AlN(0001), with NH2 on three in four of the top Al atoms and NH3 on the rest, band of the rock of NH3 bonded to Al (6 modes per cell), 1.0 nm² cell / PBEsol (remark: not checked against measurements; the slab has an unscreened polarization field; rough, from few k-points) / per-cell infrared absorption intensity summed over x and y in the surface plane 1700 km/mol
Mg on the Ni site at the (110) twin boundary in MnP-type NiSi, 1.47 solute atoms per nm² / PBEsol (remark: not checked against measurements) / minimum E_seg with respect to an equivalent bulk NiSi site (negative if bound) -0.80 eV